First-principles data

Calculations on La2PtO4 in I4/mmm with DFT-PBEsol yield a volume of 14.6 Å3/atom.
Calculations on GeNbCSn in Pmm2, No. 25 with DFT-r2SCAN yield a volume of 19.7 Å3/atom.
With DFT-PBEsol, we obtain for Pt3NiSi4 in Pm, No. 6 ((001) plane strained biaxially by -1%) a volume of 14.0 Å3/atom.
With AM05, we obtain for CaPt2Cd in Fm-3m, No. 225 a volume of 18.2 Å3/atom.